Calculated properties

- In2NaRbBr4 (P2/m): r2SCAN+rVV10 E(VB) − E(VB−1) 0.69 eV
- AuKH2 (Pnma): r2SCAN meta-GGA E(VB) − E(VB−1) 0.00 eV
- C13H17NO (P2_1): r2SCAN+rVV10 E(VB) − E(VB−1) 0.00 eV
- ordered Mg0.2Hg0.8S (I-4m2): r2SCAN+rVV10 E(VB) − E(VB−1) 0.00 eV
- Dy2NdK3Se6 (C2/m): r2SCAN+rVV10 E(VB) − E(VB−1) 0.00 eV
- Pt3Hf3As4 (I-43d): r2SCAN meta-GGA E(VB) − E(VB−1) 0.00 eV
- BiCa2K2Sb (P4mm): r2SCAN+rVV10 E(VB) − E(VB−1) 0.00 eV
- InF3 (Pnma): r2SCAN meta-GGA E(VB) − E(VB−1) 0.00 eV
- C5H12N2O (C2/c): r2SCAN+rVV10 E(VB) − E(VB−1) 0.00 eV
- Sr2SnS3F2 (Pnma): r2SCAN meta-GGA E(VB) − E(VB−1) 0.00 eV
- CdAgNaCl4 (Imma): r2SCAN+rVV10 E(VB) − E(VB−1) 0.00 eV
- NaK2HTe (P4/mmm): r2SCAN+rVV10 E(VB) − E(VB−1) 0.18 eV
- Ac2PmK3S6 (C2/m): r2SCAN+rVV10 E(VB) − E(VB−1) 0.00 eV
- CdTbRbBr6 (P-31c): r2SCAN+rVV10 E(VB) − E(VB−1) 0.00 eV
- Ag2PbSeS (I4cm): r2SCAN+rVV10 E(VB) − E(VB−1) 0.00 eV
- MoTiBa3O8 (R3m): r2SCAN meta-GGA E(VB) − E(VB−1) 0.00 eV
- FeAsTe (P2_1): r2SCAN meta-GGA E(VB) − E(VB−1) 0.08 eV
- CaCu2Si8O20 (P-421c): r2SCAN meta-GGA E(VB) − E(VB−1) 0.00 eV
- C16H18Cl2N2Pd (P-1): r2SCAN+rVV10 E(VB) − E(VB−1) 0.01 eV
- YEr2Li3Se6 (C2/m): r2SCAN meta-GGA E(VB) − E(VB−1) 0.00 eV
- Hg2MgTl3F9 (P-3m1): r2SCAN meta-GGA E(VB) − E(VB−1) 0.00 eV
- CuSbS3 (R-3): r2SCAN+rVV10 E(VB) − E(VB−1) 0.00 eV
- HgCd2Te3 (Cmc21): r2SCAN+rVV10 E(VB) − E(VB−1) 0.00 eV
- Nb3InO9 (P2_1): r2SCAN meta-GGA E(VB) − E(VB−1) 0.00 eV